At the r2SCAN with semicore states level, a Ga atom (bonded to 4 O at 1.83 to 1.89 Å) in amorphous Ga-Zn oxide (Ga:Zn = 1:5) (defect-free, quenched sample 3) (remark: such values missed their lab check; a learned potential made the glass) shows a quadrupole coupling C_Q of ⁷¹Ga of -13.7 MHz.

At the HSE06 on r2SCAN geometries level, a Ga atom (bonded to 4 O; 3.57 Å from the defect) at an O vacancy (charge +2; the missing O was bonded to 3 In and 1 Zn; nearest metals In at 2.2 Å, In at 2.4 Å, In at 2.4 Å, Zn at 2.9 Å and Ga at 3.5 Å) in amorphous In-Ga-Zn oxide (In:Ga:Zn = 2:1:1) (remark: such values missed their lab check; a learned potential made the glass; includes a lasting rearrangement of the glass) shows a quadrupole coupling C_Q of ⁷¹Ga of 19.7 MHz.